Simulation summary

Crystal & Space group & Case & experimental value & Functional & Remark & Result \\
\hline
β-SiC(1 1 0) & - & film thickness: 6.2 Å, termination: H & - & PBE & - & electron affinity 2.7 eV \\
BiGaO$_3$ & R3c, No. 161 & - & - & PBE & - & enthalpy of formation -1.5 eV atom⁻¹ \\
ZrMoN$_2$ & P3m1, No. 156 & Pb-on-Zr substitution, on 1 of 9 sublattice sites & - & optB88-vdW & - & density of states N(E) averaged over approximately E$_F$ ± 0.4 eV 0.386 states/eV per atom \\
ordered Ta$_{0.75}$Nb$_{0.25}$C & Pm$\bar{3}$m, No. 221 & neutral Ta vacancy, periodic cell with 32 atoms & - & PBE & doubtful: the k-mesh, or the interpolation on it, may be too coarse & density of states N(E) averaged over approximately E$_F$ ± 0.4 eV 0.323 states/eV per atom \\
ordered Sn$_{1.5}$Si$_{1.5}$N$_4$ & P$\bar{6}$, No. 174 & neutral N vacancy (next to 2 Si), 28-atom simulation cell, with respect to the elemental phases & - & BLYP & doubtful: it includes the strain energy of another functional's geometry & ΔE$_f$ 2.4 eV \\
ordered Ga$_{0.8}$Al$_{0.2}$P$_{0.4}$As$_{0.6}$(11$\bar{2}$0) & R3m, No. 160 & 5.9 Å thick layer & - & PBEsol & - & average nearest-neighbor distance ⟨d$_{NN}$⟩ 2.383 Å; slab thickness d between the centres of the outermost atoms 4.518 Å; shortest interatomic distance d$_{min}$ 2.322 Å \\
rutile MgF$_2$ & P4$_2$/mnm, No. 136 & - & band gap 12.2 eV & PBEsol & - & calculated electronic band gap 6.9 eV \\
CuZr$_2$(1 1 0) & C2/m, No. 12 & 6.0 Å thick layer & - & PBEsol & - & average nearest-neighbor distance ⟨d$_{NN}$⟩ 2.615 Å; slab thickness d between the centres of the outermost atoms 4.964 Å; shortest interatomic distance d$_{min}$ 2.454 Å \\
Ti2HfCN2 & Imm2 & - & - & SevenNet-0 (machine-learned potential) & - & polycrystalline shear modulus in the Voigt-Reuss-Hill approximation 136.3 GPa; aggregate Young's modulus Y (VRH) 348.9 GPa; Voigt-Reuss-Hill Poisson ratio ν$_{VRH}$ 0.280; polycrystalline longitudinal sound velocity 7.371 km/s; polycrystalline transverse sound velocity 4.075 km/s; Debye temperature from elastic constants 615.4 K \\
fcc Ir & Fm$\bar{3}$m, No. 225 & neutral N interstitial defect, 27-atom simulation cell, with respect to the elemental phases & - & PBE & doubtful & ΔE$_f$ 3.8 eV \\
CoNiSi$_2$ & Pmn2$_1$, No. 31 & - & - & PET-OMat-S (machine-learned potential) & - & V/N 12 Å^3/atom \\
ZrTa$_2$C$_3$ & P$\bar{3}$m1, No. 164 & - & - & PBE & - & density of states N(E) averaged over approximately E$_F$ ± 0.2 eV 0.287 states/eV per atom \\